- B1 SiC: PET-MAD-S 1.6 (machine-learned potential) energy per atom referenced to the R3m structure 796.9 meV per atom